r²SCAN run on TaNb (Cmmm) finished: compression modulus = 189 GPa
r²SCAN run on Sr2C2O (Pnma) finished: compression modulus = 50 GPa